DFT results

crystal; space group; theory; CIE L*; CIELAB a*; b* (CIELAB color); CIELAB chroma C*
Cu₃S₂; Cm; r2SCAN meta-GGA; 47; -9; -1; 9